First-principles data

[r²SCAN+rVV10 with HSE06 band edges] tetragonal ordered Mg₀.₅Zn₀.₅Se (space group P4̄m2), Rh_Zn, an ordered alloy, with the pure elements as reservoirs (remark: not checked against measurements): defect formation energy E^f for a mid-gap Fermi level = 2.62 eV, favoured charge state with the Fermi energy at the middle of the band gap = 0.00 e
[r²SCAN on HSE06 geometries] β-Si₃N₄, Hf_Si–B_Si pair, charge 0, spin 1/2, about Cs symmetry, nucleus: N with 3 Si at 1.75 to 1.76 Å, 2.82 Å from the atom with the most spin, mean of 2 alike: quadrupolar coupling constant C_Q for nitrogen-14 = -1.34 MHz, atomic spin population (Voronoi partitioning) = 0.083 electrons
[r2SCAN] amorphous In-Ga-Zn oxide (In:Ga:Zn = 1:2:1), Ga atom (with a share of the trapped electrons; neighbours O at 1.85, 1.85 and 1.95 Å; nearest metal In at 2.71 Å; 2.54 Å from the defect) at an O vacancy holding one H (charge -1; as H on metal; the missing O was bonded to 1 In and 2 Ga; nearest metals Ga at 1.9 Å, In at 2.0 Å, Ga at 2.5 Å, Zn at 2.7 Å and In at 3.1 Å) (remark: not checked against measurements; a learned potential made the glass; metals trap two of the electrons, and in HSE06 such forms are almost never as stable as charge +1; includes a lasting rearrangement of the glass; without the cell's charged background, about 0.2 eV higher per unit of positive charge; with the core hole its sign may differ): Ga 1s binding energy shift in the initial-state approximation, relative to the Ga mean in the pristine film = -0.22 eV, ΔE_B(Ga 1s, initial state) with respect to the same site in the defect-free cell = -0.32 eV
[r²SCAN with a full core hole] amorphous Ga₂O₃, O atom (of a hydroxyl; neighbours Ga at 1.86 Å (which has 4 O), Ga at 1.95 Å (5 O); H at 1.009 Å; 1.01 Å from the defect) at interstitial H (charge +1; as a hydroxyl; nearest metals Ga at 2.4 Å, Ga at 2.4 Å, Ga at 2.6 Å, Ga at 2.7 Å and Ga at 3.4 Å), 1 eV broadening, energy scale calibrated to ZnO's measured peak (remark: not checked against measurements; a learned potential made the glass): X-ray absorption cross-section σ at O K-edge peak 1 of 2 = 1.41 Mb, oxygen K-edge photoabsorption cross section at peak 2 of 2 = 0.72 Mb
[r²SCAN+rVV10] GaAs(110), with one OH on each top Ga and one H on each top As, band of the torsion of OH bonded to Ga (one mode per cell) at the reacting site after the step O-H* + SiMe3(NMe2) → O-SiMe3* + HNMe2, 1.4 nm² cell (remark: the product may have lower forms): band position (harmonic approximation) = 390 1/cm, ν̃_harm with H replaced by ²H = 281 1/cm
[r²SCAN + SOC + Boltzmann transport] Lu2Ni2Al (space group Immm) (remark: the same calculation in r2SCAN missed its lab check): electron mean free path λ along a at 295 K, from the ρλ product and the phonon-limited resistivity = 8.67 nm, b-axis electron mean free path at 295 K, ρλ/ρ_ph = 6.22 nm, EMFP at 295 K, ∥ c (ρλ product / phonon-limited resistivity) = 5.75 nm, a-axis electron mean free path at 295 K (current-weighted average) = 9.25 nm, current-weighted electron mean free path along the b axis at 295 K = 7.01 nm, c-axis electron mean free path at 295 K (current-weighted average) = 6.40 nm
[HSE06] Te-site S in free-standing 2H-WTe₂ single layer: preferred charge state when the Fermi level lies at the middle of the band gap = 0.00 e, sole thermodynamically stable charge = 0.00 e
[r²SCAN+rVV10//rev-vdW-DF2] reaction Rh(CH2CHCHCH2)(Cp)* → Rh(CH2CHCHCH2)* + (Cp)* on Rh(211) precovered with 7.9 O per nm², 1.78 nm² cell (remark: the same calculation in rev-vdW-DF2 missed its lab check on clean surfaces' barriers; the layer rearranges into a higher form than its reference, and a lower one may exist; the saddle is mainly another motion than the bond's breaking; the slab's lower magnetic state isn't used): E_TS − E_IS, with the adsorbed reactant as initial state = 0.52 eV, apparent activation barrier, referenced to the gas-phase reactant = -1.81 eV
[r²SCAN+rVV10] (2×1) phase of H-covered Ge(001), reaction Cl(g) + H* → HCl(g) (abstraction by a radical) at a surface Ge atom, 2.56 nm² cell (remark: an electron probably moves on adsorption; other bonds change too; the surface has already gained unpaired spins): ZPE correction to the adsorption energy of the unreacted adsorbed state = 0.03 eV
[r2SCAN] amorphous Ga-Zn mixed oxide with a molar Ga-to-Zn ratio of 1:1, Zn atom (bonded to 4 O; 2.44 Å from the defect) at interstitial H (charge +1; as a hydroxyl; nearest metals Zn at 2.4 Å, Zn at 2.4 Å, Zn at 2.6 Å, Ga at 2.7 Å and Zn at 2.7 Å) (remark: such values missed their lab check; a learned potential made the glass; includes a lasting rearrangement of the glass): electric quadrupole interaction constant C_Q(⁶⁷Zn) = 16.3 MHz, electric field gradient asymmetry parameter = 0.62
[RPBE//rev-vdW-DF2] the reaction IrF2* + H* → IrF* + HF* on Si-terminated IrSi(011) (axes b < a < c) precovered with 10.2 F per nm², 1.57 nm² cell (remark: the layer has a lower arrangement that the search missed; the surface itself rearranges; the search may have missed a lower arrangement of the layer; may include a further rebuilding of the surface; the clean surface's value is doubtful): ΔE_a,app (covered − clean), with gas-phase reference states = 1.96 eV
[HISS] HfZrO4 (space group Pc), Rh on Hf's site, net spin 1 μB at charge 0 and 0 μB at charge -1 (remark: such values missed their lab check): emission bandwidth at 0 K for electron capture by a center of charge 0 = 0.56 eV
[r2SCAN] hexagonal SiC (space group P6₃mc), helium interstitial at the 90-degree C-core basal-plane Shockley partial, 4H polytype, Burgers vector 1/3⟨1-100⟩, line along ⟨11-20⟩, glide plane (0001), core structure: glide set, with the single-period reconstruction, one defect per 12.3 Å of line (remark: this method missed its lab check in Si; the clean core has a lower form, which was corrected for): E_b to the dislocation (q = 0, E_b > 0 attractive) = 0.68 eV
[r²SCAN ΔSCF] a-HfO₂ between platinum (111) contacts, Hf atom (bonded to 6 O at 2.04 to 2.50 Å and 1 N at 2.22 Å; bonded to the added N; 3.0 Å into the amorphous HfO2 from the electrode's outer plane) at interstitial N (0.9 Å outside the electrode's outer plane) in a stack (remark: atoms' shifts narrowly missed their lab check; one small model of the interface; the stack has a lower, rebuilt form; the oxide's binding energies are probably too high): E_B^F(Hf 4f, solid) − E_B^V(Hf 4f, HfF₄ gas) = -9.60 eV
[r2SCAN] amorphous In-Ga mixed oxide with a molar In-to-Ga ratio of 1:5, O atom (bonded to 1 In and 2 Ga; 3.86 Å from the defect) at interstitial H (charge -1; as H on metal; nearest metals In at 1.8 Å, In at 2.0 Å, Ga at 2.8 Å, Ga at 2.8 Å and In at 3.2 Å) (remark: not checked against measurements; a learned potential made the glass; usually not the lowest form at this charge; includes a lasting rearrangement of the glass; without the cell's charged background, about 0.2 eV higher per unit of positive charge; with the core hole its sign may differ): O 1s binding energy shift in the initial-state approximation, relative to the O mean in the pristine film = 0.79 eV, ΔE_B(O 1s, initial state) with respect to the same site in the defect-free cell = 0.24 eV
[PBEsol] Pt at the Rh/SiO₂ coincidence phase boundary, (111) plane of Rh against the O-terminated (0001) plane of α-quartz SiO₂, one solute atom per 0.81 nm², matched at 13:4 surface cells, rotated by 13.9°, SiO2 strained by -1.5% and -1.5% (remark: not checked against measurements; an idealized interface, with no sites tried inside the SiO2): minimum segregation energy over all sites, relative to a substitutional site in bulk Rh (negative if bound) = -0.14 eV